Simulation summary

## InAlPAs [R3m], (11-20) surface, 6.2 Å film
DFT (PBE) results
ionization energy: 5.26 eV

## ordered NaAuTe0.5Se0.5(010) slab [Amm2, orthorhombic], film thickness 9.3 Å
HSE06 hybrid DFT results
ionization energy: 5.77 eV